First-principles data

Within rev-vdW-DF2, one P atom filling a single Si vacancy in the uppermost plane of the Ni/Si-terminated NiSi (111) facet (axes b < a < c) (remark: this method missed its lab check on pure metals) is found to have a substitution energy (P taken from gaseous PH3 minus 3/2 H2, Si returned to solid Si) of -0.77 eV and a segregation energy (from the like site 4.9 Å deep, negative if this site is favored) of -0.61 eV.
Hf in place of one W atom in the top plane of the W(100) surface was studied in rev-vdW-DF2 (remark: this method missed its lab check on pure metals), where its substitution energy (Hf taken from solid Hf, W returned to solid W) equals -1.51 eV and its segregation energy (from the like site 4.6 Å deep, negative if this site is favored) equals -1.66 eV.
In in place of one Ni atom in the top plane of the ferromagnetic Ni(111) surface was studied in rev-vdW-DF2 (remark: this method missed its lab check on pure metals), where its substitution energy (In taken from gaseous InH3 minus 3/2 H2, Ni returned to ferromagnetic solid Ni) equals -3.35 eV and its segregation energy (from the like site 4.0 Å deep, negative if this site is favored) equals -1.63 eV.
Within r2SCAN+rVV10 on rescaled rev-vdW-DF2 geometries, Ta in place of one Si atom 0.6 Å below the Ni-terminated δ-Ni2Si(100) surface (axes b < a < c) (remark: the same calculation in rev-vdW-DF2 missed its lab check on pure metals; the clean slab may be magnetic) is found to have a substitution energy (Ta taken from solid Ta, Si returned to solid Si) of 1.86 eV.
Within BEEF-vdW on rescaled rev-vdW-DF2 geometries, the tetragonal MoSi$_{2}$(110) surface (Mo/Si-terminated) containing one Cl-on-Mo point defect 4.6 Å deep (Cl relaxes off the site) (remark: the same calculation in rev-vdW-DF2 missed its lab check on pure metals) is found to have a substitution energy (Cl taken from gaseous HCl minus ½ H2, Mo returned to solid Mo) of 7.26 eV.
Within r2SCAN+rVV10 on rescaled rev-vdW-DF2 geometries, substitutional Hf at a lattice site 0.7 Å below the stepped Mo(321) surface (remark: the same calculation in rev-vdW-DF2 missed its lab check on pure metals) is found to have a substitution energy (Hf taken from solid Hf, Mo returned to solid Mo) of -1.03 eV and a segregation energy (from the like site 4.0 Å deep, negative if this site is favored) of -0.57 eV.
one Sn atom replacing one Si atom 6.1 Å under the Si-terminated (111) face of CoSi$_{2}$ was studied in BEEF-vdW on rescaled rev-vdW-DF2 geometries (remark: the same calculation in rev-vdW-DF2 missed its lab check on pure metals; the thin clean slab is slightly more stable with its upper planes slid), where its substitution energy (Sn taken from solid α-Sn, Si returned to solid Si) equals 1.80 eV.
W in place of one Pt atom 1.0 Å below the Si-terminated PtSi(011) surface (axes b < a < c) was studied in BEEF-vdW on rescaled rev-vdW-DF2 geometries (remark: the same calculation in rev-vdW-DF2 missed its lab check on pure metals), where its substitution energy (W taken from solid W, Pt returned to solid Pt) equals 2.07 eV and its segregation energy (from the like site 4.0 Å deep, negative if this site is favored) equals 0.65 eV.
Within RPBE on rescaled rev-vdW-DF2 geometries, substitutional Hf at a site 0.7 Å below the Ru(10-10) surface (remark: the same calculation in rev-vdW-DF2 missed its lab check on pure metals) is found to have a substitution energy (Hf taken from solid Hf, Ru returned to solid Ru) of -1.46 eV and a segregation energy (from the like site 4.6 Å deep, negative if this site is favored) of -0.80 eV.
Within BEEF-vdW on rescaled rev-vdW-DF2 geometries, the CoSi(100) slab with one Sb atom substituted at the Si site 4.4 Å below its Co/Si-terminated surface (remark: the same calculation in rev-vdW-DF2 missed its lab check on pure metals; the clean slab may be magnetic) is found to have a substitution energy (Sb taken from gaseous SbH3 minus 3/2 H2, Si returned to solid Si) of 1.34 eV.
Ag in place of one Co atom in the top plane of the ferromagnetic Co(0001) surface was studied in BEEF-vdW on rescaled rev-vdW-DF2 geometries (remark: the same calculation in rev-vdW-DF2 missed its lab check on pure metals), where its substitution energy (Ag taken from solid Ag, Co returned to ferromagnetic solid Co) equals 0.41 eV and its segregation energy (from the like site 4.0 Å deep, negative if this site is favored) equals -1.29 eV.
Within RPBE on rescaled rev-vdW-DF2 geometries, substitutional Br at a site 2.2 Å below the Nb(110) surface (remark: the same calculation in rev-vdW-DF2 missed its lab check on pure metals) is found to have a substitution energy (Br taken from gaseous HBr minus ½ H2, Nb returned to solid Nb) of 2.73 eV and a segregation energy (from the like site 4.6 Å deep, negative if this site is favored) of 0.53 eV.
Mg in place of one Ti atom 1.0 Å below the Si-terminated C54-TiSi2(111) surface (axes a < b < c) was studied in BEEF-vdW on rescaled rev-vdW-DF2 geometries (remark: the same calculation in rev-vdW-DF2 missed its lab check on pure metals; the clean surface is partly reconstructed), where its substitution energy (Mg taken from solid Mg, Ti returned to solid Ti) equals 1.76 eV and its segregation energy (from the like site 4.7 Å deep, negative if this site is favored) equals -1.09 eV.
Within BEEF-vdW on rescaled rev-vdW-DF2 geometries, substitutional Cl at a site 4.5 Å below the Pd(111) surface (remark: the same calculation in rev-vdW-DF2 missed its lab check on pure metals) is found to have a substitution energy (Cl taken from gaseous HCl minus ½ H2, Pd returned to solid Pd) of 2.04 eV.
Within r2SCAN+rVV10 on rescaled rev-vdW-DF2 geometries, P in place of one Ir atom in the top plane of the Ir(111) surface (remark: the same calculation in rev-vdW-DF2 missed its lab check on pure metals) is found to have a substitution energy (P taken from gaseous PH3 minus 3/2 H2, Ir returned to solid Ir) of -0.38 eV and a segregation energy (from the like site 4.4 Å deep, negative if this site is favored) of -1.65 eV.
a single In-for-Ir substitution 0.8 Å under the terminating Si plane of IrSi(011) (axes b < a < c, In relaxes off the site) was studied in rev-vdW-DF2 (remark: this method missed its lab check on pure metals), where its substitution energy (In taken from gaseous InH3 minus 3/2 H2, Ir returned to solid Ir) equals -1.76 eV.